DFT results

(11-22)-oriented Y5Ge3C surface (P63/mcm, #193)
functional: r²SCAN
surface formation energy: 1.2 J m⁻²

In3Sb2Te (Immm), (103) surface
functional: r2SCAN+rVV10
surface formation energy: 0.4 J m⁻²

(001)-oriented ZnCu2GeSeS3 surface (Cm, #8)
functional: r²SCAN
remark: may be polar
surface formation energy: 1.1 J m⁻²

(001)-oriented PrPS surface (Pnma, #62)
functional: r2SCAN+rVV10
surface formation energy: 0.7 J m⁻²

(10-10)-oriented γ-In2Se3 surface (P61, #169)
functional: r²SCAN
surface formation energy: 0.4 J m⁻²

GdTb(PO4)2 (I-4m2), (100) surface
functional: r²SCAN
surface formation energy: 0.8 J m⁻²

(1-10)-oriented Cd2Na13 surface (P-1, #2)
functional: r2SCAN+rVV10
surface formation energy: 0.3 J m⁻²

(101)-oriented Rh4Mn surface (I4/m, #87)
functional: r²SCAN
surface formation energy: 2.5 J m⁻²